Simulation summary

We ran r2SCAN on ordered Cs$_{1.5}$K$_{0.5}$AgAs (No. 6) and found that its m$_e$* is 0.42 mₑ.

We ran PBEsol on Sc$_4$Y$_3$N$_7$ (No. 71) and found that its E$_f$ is -1.92 eV per atom.

When Ca$_2$PdSn (No. 123) is calculated with rev-vdW-DF2 (remark: doubtful: it includes the strain energy of another functional's geometry), the E$_f$ is -0.70 eV per atom.

We ran r2SCAN on MgGaAlSeS$_2$Te (No. 1) and found that its a is 5.674 Å, its cell length b is 5.930 Å, its unit cell dimension c is 6.580 Å, its density is 3.633 g/cc and its mean nearest-neighbour distance is 2.369 Å.